According to one-shot HSE06 on r2SCAN+rVV10 orbitals and geometries, a free-standing (101) slab of nonpolar orthorhombic (Pbcn) Hf0.5Zr0.5O2 with 8 cation layers (indexed on a 4.9 × 5.7 × 5.2 Å cell, Hf and Zr in alternate planes, with 2 H2O taken up on each face per 41 Å² cell) (remark: the same calculation in r2SCAN+rVV10 missed its lab check; it may have no barrier to the lower form; only metastable) has a surface formation energy (mean of both faces, relative to the crystal and free H2O at 0 K) of 0.31 J m⁻².

At the PBEsol on r2SCAN+rVV10 geometries level, an antipolar Pbca HfO2 (001) slab in vacuum (6 cation layers) (indexed on a 10.0 × 5.2 × 5.0 Å cell, at +3% biaxial strain, bare) (remark: not checked against measurements; it may have no barrier to the lower form; only metastable) shows a surface formation energy (mean of both faces, relative to the equally strained crystal) of 1.65 J m⁻², a total energy referenced to the zero-strain bulk monoclinic phase (space group P21/c) of 600.2 meV per cation and an abs. face-to-face vacuum-level offset of 0.00 eV.

At the PBEsol on r2SCAN+rVV10 geometries level, a (010)-oriented freestanding β-Ga2O3 (C2/m) film 12 cation layers thick (indexed on a 12.2 × 3.0 × 5.8 Å cell, bare) (remark: not checked against measurements) shows a surface formation energy (mean of both faces) of 1.36 J m⁻², an energy with respect to the bulk β phase (space group C2/m) of 244.7 meV per cation and an abs. face-to-face vacuum-level offset of 0.00 eV.

At the PBEsol level, the (2 2 1) titanium mononitride surface [Fm-3m] (unreconstructed, vicinal to Ti-ended (111), second lowest-energy edge termination in PBEsol at midway chemical potentials, whose least coordinated atom is Ti with 2 neighbours, with 0.33 fewer N atoms per period than the crystal and its terraces would have) (remark: not checked against measurements) shows a surface formation energy (chemical potentials midway between the pure elements' limits) of 4.23 J m⁻².

At the PBEsol on r2SCAN+rVV10 geometries level, a free-standing (100) film of 6 cation layers cut from rutile (P42/mnm) TiO2 (2×2 cell, with 1 × (O replaced by 2 Cl) on each face per 54 Å² cell) (remark: not checked against measurements) shows a surface formation energy (mean of both faces, relative to the crystal and free HCl and H2O at 0 K) of 0.62 J m⁻², a ΔE_rxn per O exchanged for 2 Cl (clean-slab reference, HCl consumed, H2O formed, negative if favored) of -0.658 eV and an abs. face-to-face vacuum-level offset of 0.02 eV.

At the one-shot HSE06 on r2SCAN+rVV10 orbitals and geometries level, a free-standing (010) film of 6 cation layers cut from non-polar orthorhombic (Pbcn) ZrO2 (indexed on a 5.0 × 5.6 × 5.2 Å cell, bare) (remark: not checked against measurements; the Pbcn crystal isn't quite a minimum; it may have no barrier to the lower form; only metastable) shows a surface formation energy (mean of both faces) of 2.43 J m⁻² and an E − E(bulk monoclinic P21/c) of 767.9 meV per cation.